Calculations on thermally driven ALD of rhodium on Rh(111) with [Rh(η5-C5H5)(η2-C2H4)2] in the first half-cycle and H₂O₂ in the second (doses: 10 Pa for 2 s then 100 Pa for 10 s, with 5 s purges) with a mean-field microkinetic model on RPBE//rev-vdW-DF2 (worse than guessing on published processes) (remark: this model missed its lab check; depends on steps whose barriers are unknown; the model has no sink for the precursor's carbon, so any that stays limits growth; no growth of Rh, with solid RhO2 favoured; that may be false, as this functional puts deposition too far uphill) yield a net Rh GPC at 300 °C of 0.00 atoms/nm².